{"formula": "methylated amorphous SiO2 (a model of SiOCH), with 2.8 Si-CH3 and 1.4 OH per nm², carrying the product of O-H* + MoCp2H2 → O-MoH2(C5H5)* + CpH", "case": "reaction MoH2(C5H5)* + H2 → MoH3* + CpH, 1.45 nm² cell, gas at 10 Pa", "xc": "transition-state theory on r2SCAN+rVV10", "remark": "not checked against measurements; a higher saddle may lie on the way; an unconfirmed saddle; one patch of a glass that a learned potential made; the slab may have a lower form", "log10 of the net rate per site in s⁻¹ at 150 °C, ignoring competing reactions": -26.5, "log10 of the net rate per site in s⁻¹ at 250 °C, ignoring competing reactions": -19.8, "log10 of the net rate per site in s⁻¹ at 350 °C, ignoring competing reactions": -15.3, "log10 of the net rate per site in s⁻¹ at 450 °C, ignoring competing reactions": -12.1}
{"formula": "fluorine-functionalized amorphous HfO2 at a coverage of 6.7 F/nm²", "case": "reaction MoCl5 → MoCl4* + Cl* at a full inhibitor layer of (dimethylamino)trimethylsilane (bound by SiMe3(NMe2) + F* → C2H6N* + SiC3H9F; 2.5 per nm²), 1.19 nm² supercell, gas pressure 10 Pa", "xc": "transition-state theory on optB88-vdW//r2SCAN+rVV10", "remark": "not checked against measurements; a surface atom is drawn up, over an unknown barrier; one patch of a glass that a learned potential made; the product can fall back, so it assumes a further step that takes 1 s; the slab has a lower form; with estimated vibrations", "log10 of the net rate per site in s⁻¹ at 250 °C, ignoring competing reactions": -1.9, "log10 of the net rate per site in s⁻¹ at 400 °C, ignoring competing reactions": -4.5, "log10 of the net rate per site in s⁻¹ at 550 °C, ignoring competing reactions": -6.1}